Simulation summary

At the DFT-PBEsol level, CuPt-ordered GaP0.5As0.5 (R3m) shows a bulk modulus of 77 GPa.